Computed values

## wurtzite AlN (P63mc), Cd on Al's site, charge +1, spin 1, about C1 symmetry, nucleus: Al with 4 N at 1.88 to 1.89 Å, 3.81 Å from the atom with the most spin
PBEsol on HSE06 geometries results
remark: rough, as it's sensitive to the k-mesh; the isotropic part lacks core polarization
isotropic ²⁷Al hyperfine coupling a: -6.40 MHz
axial ²⁷Al hyperfine coupling b (A∥ = a + 2b): 0.83 MHz